Calculated properties

Compound & Symmetry & Case & Method & Remark & Result \\
\hline
beta-Ga2O3 & C2/m & F migration by the vacancy mechanism, path: the lowest for long-range travel along one line, on O's site, paired with a vacancy of O, charge +3 & PBEsol & the pair may not be bound; not checked against measurements & migration barrier E$_{m}$ 1.24 eV \\
SiH$_{2}$ on the 2×1 Si(100) surface, each dimer half OH- and half H-terminated, with the OH ends all on one side of the row & - & coverage 0.85 per nm², reacted: SiOH3 (with OH from the surface, on Si) & r2SCAN+rVV10 & not checked against measurements; other products may be lower & adsorption energy with surface reaction, referenced to the gas-phase molecule (exothermic negative) -3.27 eV \\
amorphous Si$_{3}$N$_{4}$ surface with 4.3 NH$_{2}$ nm⁻² and 4.3 NH nm⁻² & - & reaction [C2H3O2]* + RuCpEt(CO)2 → [C2H3O2]Ru(C5H5)Et(CO)* + CO (RuCpEt(CO)2 = dicarbonyl(cyclopentadienyl)(ethyl)ruthenium) at a full inhibitor layer of acetic acid (bound by AcOH + NH2* → C2H3O2* + NH3; 4.3 per nm²), surface cell area 1.16 nm², p = 10 Pa & transition-state theory on HSE06-D3(BJ)//r2SCAN+rVV10 & not checked against measurements; from a constrained structure, not a true saddle; its edge-sharing tetrahedra may be unusually reactive; one patch of a glass that a learned potential made; the separated products may be too high; the slab has a lower form; with estimated vibrations & log10(net TOF / s⁻¹) at 150 °C, without competing reactions -22.5; log10(net TOF / s⁻¹) at 250 °C, without competing reactions -18.9; log10(net TOF / s⁻¹) at 350 °C, without competing reactions -16.5 \\
amorphous SiO2 with 4.1 OH per nm² & - & reaction benzotriazole → C6H4N3* + H* (by N-H scission, opening one of the surface's Si-O bonds), 1.45 nm² cell, gas at 10 Pa & transition-state theory on optB88-vdW//r2SCAN+rVV10 & r2SCAN+rVV10 missed its lab check on sticking probabilities; one patch of a glass that a learned potential made; the slab has a lower form; with estimated vibrations & log10 of the forward rate constant from the adsorbed state (s⁻¹) at 250 °C -5.0 \\
gas-phase reaction Zr(CF3)(OMe)3 → Zr(OMe)3 + CF3 & - & - & a collision-limit estimate on r2SCAN-D4//PBE0-D3(BJ) & not checked against measurements & upper bound on log10(k∞/s⁻¹) at 200 °C -12.3; upper bound on log10(k∞/s⁻¹) at 300 °C -6.7; upper bound on log10(k∞/s⁻¹) at 400 °C -2.7 \\
In$_{2}$Ir & Fddd, orthorhombic & r2SCAN-optimized geometry with lattice parameters a < b < c & r2SCAN+SOC + Boltzmann transport with a constant relaxation time & the same calculation in r2SCAN missed its lab check on Hall coefficients for a constant mean free path & low-field Hall coefficient R$_{0}$ for H ∥ a at T = 295 K 0.772 ×10⁻¹⁰ m³/C; weak-field ordinary Hall coefficient at 295 K with the magnetic field along the b axis 5.11 ×10⁻¹⁰ m³/C; ordinary Hall coefficient R$_{0}$ in the low-field limit (T = 295 K, H ∥ c, negative for electrons) 1.48 ×10⁻¹⁰ m³/C; ordinary ⟨R$_{H}$⟩ (295 K, B → 0, orientation average) 2.46 ×10⁻¹⁰ m³/C \\
the gas-phase dissociation GaH2(SMe) → GaH(SMe) + H & - & - & B2GP-PLYP-D3(BJ)//ωB97X-D3(BJ) & not checked against measurements & ΔE$_{diss}$(0 K) 3.29 eV \\
reaction Ru(CH2CHCHCH2)(PhEt)(g) + 8 CH3OH(g) → Ru(s) + 8 CO(g) + 12 CH4(g) & - & PhEt: ethylbenzene & optB88-vdW//rev-vdW-DF2 & this method missed its lab check, putting depositions too far uphill & electronic reaction energy ΔE$_{r}$ -1.18 eV; reaction free energy at 200 °C with each gas at 1 bar -9.69 eV; reaction free energy at 300 °C with each gas at 1 bar -11.21 eV; reaction free energy at 400 °C with each gas at 1 bar -12.71 eV \\
D019 MoRh3 & P63/mmc & r2SCAN structure & PBEsol + Boltzmann transport with a constant mean free path & the same calculation in r2SCAN missed its lab check & effective carrier density derived from the magnitude of the averaged Hall coefficient at 295 K 6.73 ×10²² cm⁻³; μ$_{H}$(295 K) per nm of mean free path 1.03 cm²/Vs \\
missing O atom near the interface of amorphous HfO$_{2}$ with amorphous InGa$_{3}$Zn$_{2}$O$_{8}$ & - & 6.3 Å into the amorphous InGa3Zn2O8 from interface 1, total charge 0, reaction: the O vacancy + H2 → 2 H on its cations & r2SCAN & one path at one site in one model; an end point may not be fully relaxed; only H's modes are counted; not checked against measurements & ZPE correction to the forward barrier (H) -0.155 eV; ZPE correction to the forward barrier (D) -0.109 eV; zero-point energy correction to the reverse barrier for hydrogen -0.124 eV; zero-point energy correction to the reverse barrier for deuterium -0.088 eV; zero-point energy correction to the reaction energy, with hydrogen -0.031 eV; zero-point energy correction to the reaction energy, with deuterium -0.022 eV \\
reaction [In(H$_{2}$O)$_{6}$]³⁺ + C$_{9}$H$_{6}$NO⁻ ⇌ [In(C$_{9}$H$_{6}$NO)(H$_{2}$O)$_{4}$]²⁺ + 2 H$_{2}$O in aqueous solution & - & ligand, in any protonation state: 8-hydroxyquinolinate & r2SCAN-D4/SMD//B3LYP-D4 with 12 explicit outer waters & the same calculation in ωB97M-V/SMD missed its lab check; the method's mean absolute error on like measurements is 1.9 log units & log K for binding at 25 °C 14.3 \\
reaction CH$_{3}$N(C)CH$_{2}$CH(CH$_{3}$)O* + O* → CH$_{3}$N(C)CH$_{2}$CH(CH$_{2}$)O* + OH* on the Ni(111) surface & - & - & harmonic transition-state theory on r2SCAN+rVV10//rev-vdW-DF2 & the same calculation in rev-vdW-DF2 missed its lab check on barriers & 200 °C forward rate constant per site at unit coverages, log10(k/s⁻¹) -3.9; 300 °C forward rate constant per site at unit coverages, log10(k/s⁻¹) -1.0; 400 °C forward rate constant per site at unit coverages, log10(k/s⁻¹) 1.1; log10 of the reverse rate coefficient in s⁻¹ per surface site at 300 °C, for unit coverages of the reacting species 4.3 \\
elementary step CHCHCH* → CHCHC* + H* on the Ni-terminated (100) surface of δ-Ni$_{2}$Si (axes b < a < c) & - & - & harmonic transition-state theory on optB88-vdW//rev-vdW-DF2 & the same calculation in rev-vdW-DF2 missed its lab check on barriers & log10(k$_{f}$/s⁻¹) at 200 °C 6.3; log10(k$_{f}$/s⁻¹) at 300 °C 7.5; log10(k$_{f}$/s⁻¹) at 400 °C 8.4; log10 of the reverse rate coefficient in s⁻¹ per surface site at 300 °C, for unit coverages of the reacting species 9.3 \\
Al$_{2}$Cu & I4/mcm, tetragonal & vacancy-mediated zirconium diffusion, on the Al sublattice, in a pair with one Al vacancy & optB86b-vdW on r2SCAN geometries & not checked against measurements; an upper bound; activation energies built on it missed their lab check & barrier to migration parallel to the (110) plane 1.83 eV; upper bound on the 3D migration barrier 2.83 eV; peak energy of the highest impurity–vacancy exchange step, measured from the most strongly bound impurity–vacancy pair 1.70 eV \\
fluorinated alpha-Al$_{2}$O$_{3}$(0001), 15.3 F/nm² & - & reaction Al(HCOO)2* + F* → Al vacancy + AlF(HCOO)2(g) at a top Al atom (originally bonded to 3 O and 3 F), simulation cell with a 1.37 nm² cross-section parallel to the surface & r2SCAN+rVV10 & not checked against measurements & ΔE$_{des}$ of the etch product 3.31 eV \\
trigonal Te & - & magnesium interstitial defect, optimal growth conditions for doping, Mg at -2.15 eV on a chemical-potential scale where the pure element is 0 & r2SCAN+rVV10 with HSE06 band edges & an unsure finite-size correction; a lower state may be missing; not checked against measurements & E$_{form}$ at the VBM (q = +2) 1.10 eV; E$_{form}$ at the VBM (q = 0) 2.25 eV; defect formation energy E^f for a mid-gap Fermi level 1.71 eV \\